{"compound": "hexagonal YTe", "space_group": "P-6m2, #187", "method": "GGA-PBE", "density of states within about 0.2 eV of the Fermi level [states/eV per atom]": 1.352, "mean Fermi velocity [10⁵ m/s]": 2.678}